Crystal	Symmetry	Case	Theory	Remark	Result
WCo2Al	P4/mmm, tetragonal	same cell size and shape as NbCo2Al	r2SCAN	-	density of states within about 0.2 eV of the Fermi energy 0.467 states/eV per atom; avg. Fermi velocity vF 3.909 10⁵ m/s
InTe	C2/m, monoclinic	under 1.5 GPa pressure	PBE+D3(BJ)	-	density of states within about 0.2 eV of the Fermi energy 0.304 states/eV per atom; avg. Fermi velocity vF 6.112 10⁵ m/s; enthalpy difference with respect to the R3m structure -48.09 meV atom⁻¹
face-centered cubic Pd	-	+2% biaxial strain in (001), no Poisson relaxation	revPBE+SOC	-	density of states within about 0.2 eV of the Fermi energy 2.129 states/eV per atom; avg. Fermi velocity vF 2.775 10⁵ m/s
TbAl4	Imma, orthorhombic	(001)-plane biaxial strain: -2%	PBEsol	-	density of states within about 0.2 eV of the Fermi energy 1.572 states/eV per atom; spin polarization near EF -84.42 %; largest single-site spin moment (m_max) 5.904 Bohr magnetons; strain energy per atom 7.090 meV atom⁻¹; mean in-plane normal stress in the tension-positive convention -3.206 GPa
cubic antiperovskite Cu3PdN	-	(110)-plane biaxial strain: +1.5%	PBE	-	density of states within about 0.2 eV of the Fermi energy 0.113 states/eV per atom; strain energy per atom 3.626 meV atom⁻¹; mean in-plane normal stress in the tension-positive convention 3.362 GPa
Ni3Cu3Sn2	Amm2, orthorhombic	(001)-plane biaxial strain: -4.5%	rSCAN	-	density of states within about 0.2 eV of the Fermi energy 0.523 states/eV per atom
ordered Sn0.625Si0.375	P3m1, trigonal	-	LAK	-	density of states within about 0.2 eV of the Fermi energy 0.115 states/eV per atom
Zr2HfSnTe8	-	sheet	PBEsol	doubtful	density of states within about 0.2 eV of the Fermi energy 0.311 states/eV per atom